Calculated properties

Q: What does r2SCAN give for Li4S3OH4 [Pm] (remark: doubtful: the cell and its end members may not have kept one structure)?
A: The E_mix (ref. LiOH and LiSH, both Ama2) is 23.76 meV atom⁻¹.